{"compound": "formation of N(CH3)2* and NH2* from (CH3)2NNH2* on rhodium (111) precovered with NH at an areal density of 7.9 × 10¹⁴ cm⁻²", "system": "supercell area of 1.01 nm²", "method": "optB88-vdW//rev-vdW-DF2", "remark": "the same calculation in rev-vdW-DF2 missed its lab check on clean surfaces' barriers; the layer rearranges into a higher form than its reference, and a lower one may exist", "activation barrier from the adsorbed reactant [eV]": 1.31, "energy of the transition state relative to the gas-phase reactant [eV]": 0.56}